Computed values

DFT-HSE06 run on orthorhombic LaTaO4 (110), 7.6 Å thin film finished: calculated minimum direct band gap = 5.371 eV
DFT-r2SCAN run on Pb1 Se1 Sn4 Te4 (100) [I4/mmm], 8.8 Å thin film finished: calculated minimum direct band gap = 0.686 eV
DFT-HSE06 run on ordered In0.8Ga0.2P0.4As0.6 [C2] finished: calculated minimum direct band gap = 0.924 eV
DFT-HSE06 run on RbKMgH4 (rubidium potassium magnesium hydride) [I4mm], (100) facet, 10.1 Å thin film finished: calculated minimum direct band gap = 3.251 eV
DFT-HSE06 run on Ba1 Mo1 O6 Sb1 (11-20) [P312], 5.4 Å thin film (remark: doubtful) finished: calculated minimum direct band gap = 0.663 eV
DFT-HSE06 run on RbCuO2 (rubidium copper oxide) [C2/c], (100) facet, 12.7 Å thin film finished: calculated minimum direct band gap = 2.614 eV
HISS run on HfFe4Ge6 (hafnium iron germanide) [I-42m], (001) facet, 8.6 Å thin film finished: calculated minimum direct band gap = 0.786 eV
DFT-r2SCAN run on Cs1 F1 S2 Th1 [P2_1/m] finished: calculated minimum direct band gap = 3.428 eV